DFT results

According to HISS, a regular O atom near the interface of SiO2 on Si0.75Ge0.25(001) strained to Si (0.2 Å into the Si0.75Ge0.25 from interface 2, total charge +1, reaction: H in a bond of the channel → H on the interface's O) (remark: one path at one site in one model; not checked against measurements) has a reaction energy (final less initial state) of 0.00 eV.